Calculations on TaMoIr2Co4 (Cmmm) with r2SCAN yield a calculated energy band gap of 0.0 eV.
When unstrained ScN (Fm-3m) is measured, the band gap is 0.9 eV. Calculations on rock-salt ScN (Fm-3m) (+1% biaxial strain in the (001) plane, other dimensions held) with TPSS (remark: doubtful: the gap is so narrow that the bands may be crossed or inverted) yield a calculated energy band gap of 0.0 eV.